DFT results

Crystal  Symmetry  System  Functional  Result
monoclinic Tl$_{3}$TeBr  C2/m  biaxial ε$_{∥}$ = -3%, (100) plane  DFT-r2SCAN  strain energy 4.568 meV atom⁻¹; mean biaxial stress (tension positive) -0.674 GPa
SrTaP2O8  C2/m  +2% biaxial strain in the (001) plane  DFT-PBEsol  average DOS within approximately ±0.4 eV of the Fermi level 0.398 states/eV per atom; strain energy 2.899 meV atom⁻¹; mean biaxial stress (tension positive) 1.756 GPa
trigonal Ba$_{3}$OSe$_{2}$  P$\bar{3}$m1  -  SevenNet-0 (machine-learned potential)  E$_{form}$ -2.15 eV per atom
2H-vanadium ditelluride  P6$_{3}$/mmc  fixed MoTe$_{2}$ cell  r2SCAN+rVV10  largest atomic spin magnetic moment 1.217 Bohr magnetons
B20 nickel monosilicide  P2$_{1}$3  +1.2% strain applied along the [001] axis  DFT-HSE06  average DOS within approximately ±0.2 eV of the Fermi level 0.233 states/eV per atom; strain energy 0.159 meV atom⁻¹; stress along the uniaxial loading direction (positive for tension) -0.115 GPa
Heusler HfCo$_{2}$Ga  -  -  DFT-r2SCAN  E$_{form}$ -0.45 eV per atom
orthorhombic Zn$_{3}$Cd$_{2}$In$_{2}$S$_{8}$  F222  (001) plane strained biaxially by -3.6%, remaining dimensions unchanged  DFT-HSE06  calculated smallest valence-to-conduction band gap at the same k-point 2.513 eV; strain energy 23.60 meV atom⁻¹; mean biaxial stress (tension positive) -4.848 GPa
cubic Na$_{2}$PdH$_{6}$  Fm$\bar{3}$m  +1% strain applied along the [001] axis  DFT-HSE06  calculated smallest valence-to-conduction band gap at the same k-point 4.655 eV